Computed values

r2SCAN + T-matrix and Boltzmann transport run on alpha-Al2O3 (space group R-3c), Cr on Al's site, charge -1, 4 unpaired electrons, no free-carrier scattering, 1e20 defects/cm³ (remark: this method missed its lab check on dopants that give free carriers; the defect's scattering is probably a little low; leaves out scattering by the defect's spin or reorientation) finished: average defect scattering rate of 2 THz phonons from the force-constant difference alone = 4.5 ns⁻¹, average defect scattering rate of 3 THz phonons from the force-constant difference alone = 46 ns⁻¹, average defect scattering rate of 4 THz phonons from the force-constant difference alone = 190 ns⁻¹, average defect scattering rate of 6 THz phonons from the force-constant difference alone = 83 ns⁻¹, average defect scattering rate of 8 THz phonons from the force-constant difference alone = 92 ns⁻¹, average defect scattering rate of 12 THz phonons from the force-constant difference alone = 110 ns⁻¹
HSE06 (partly with r2SCAN force constants) + T-matrix and Boltzmann transport run on zincblende silicon carbide, cobalt interstitial (Co_i), charge state +1, 2 unpaired electrons, free-carrier scattering neglected, defect concentration 1 × 10²⁰ cm⁻³ (remark: the same calculation in r2SCAN missed its lab check on dopants that give free carriers; the defect's scattering is probably a little low; leaves out scattering by the defect's spin or reorientation; from a small supercell, whose images affect the defect strongly) finished: average defect scattering rate of 2 THz phonons from the force-constant difference alone = 0.13 ns⁻¹, average defect scattering rate of 3 THz phonons from the force-constant difference alone = 0.75 ns⁻¹, average defect scattering rate of 4 THz phonons from the force-constant difference alone = 3.0 ns⁻¹, average defect scattering rate of 6 THz phonons from the force-constant difference alone = 31 ns⁻¹, average defect scattering rate of 8 THz phonons from the force-constant difference alone = 100 ns⁻¹, average defect scattering rate of 12 THz phonons from the force-constant difference alone = 99 ns⁻¹
HSE06 (partly with r2SCAN force constants) + T-matrix and Boltzmann transport run on wurtzite zinc oxide (space group P63mc), substitutional copper impurity at the zinc site (Cu_Zn), charge state +1, 2 unpaired electrons, free-carrier scattering neglected, defect concentration 1 × 10²⁰ cm⁻³ (remark: the same calculation in r2SCAN missed its lab check on dopants that give free carriers; the defect's scattering is probably a little low; leaves out scattering by the defect's spin or reorientation; the change in the bonds probably reaches beyond the atoms calculated; from a small supercell, whose images affect the defect strongly; the longest shear waves are probably too slow) finished: average defect scattering rate of 0.5 THz phonons from the force-constant difference alone = 0.11 ns⁻¹, average defect scattering rate of 1 THz phonons from the force-constant difference alone = 1.7 ns⁻¹
r2SCAN + T-matrix and Boltzmann transport run on C (carbon) (space group Fd-3m), strontium at a substitutional site (Sr_C), charge state +1, 3 unpaired electrons, free-carrier scattering neglected, defect concentration 1 × 10²⁰ cm⁻³ (remark: this method missed its lab check on dopants that give free carriers; leaves out scattering by the defect's spin or reorientation) finished: average defect scattering rate of 4 THz phonons from the force-constant difference alone = 2.6 ns⁻¹, average defect scattering rate of 6 THz phonons from the force-constant difference alone = 23 ns⁻¹, average defect scattering rate of 8 THz phonons from the force-constant difference alone = 330 ns⁻¹, average defect scattering rate of 12 THz phonons from the force-constant difference alone = 240 ns⁻¹, average defect scattering rate of 16 THz phonons from the force-constant difference alone = 180 ns⁻¹, average defect scattering rate of 24 THz phonons from the force-constant difference alone = 140 ns⁻¹